Calculated properties

## ordered Na2Si0.5Ge0.5O3 (space group Cm), (1,1) superlattice
SOGGA results
transverse speed of sound in a polycrystal: 3.229 km/s
elastic Debye temperature: 451.3 K

## HfOTi (space group P2/m), (1,1) superlattice
BEEF-vdW results
formation energy: -1.7 eV/atom